Calculated properties

r²SCAN+rVV10 run on C16H17NO4SZn in #4 finished: bulk over shear modulus = 2.24, longitudinal sound speed = 3.42 km/s, transverse sound speed = 1.81 km/s, mean sound speed = 2.02 km/s, Debye temperature = 281 K, minimum lattice thermal conductivity = 0.85 W/(m K)
r2SCAN run on La-Y-Pd compound LaYPd4 in #63 (remark: metallic, and in good metals electrons carry most of the heat) finished: bulk over shear modulus = 2.82, longitudinal sound speed = 4.15 km/s, transverse sound speed = 2.04 km/s, mean sound speed = 2.29 km/s, Debye temperature = 250 K, minimum lattice thermal conductivity = 0.62 W/(m K)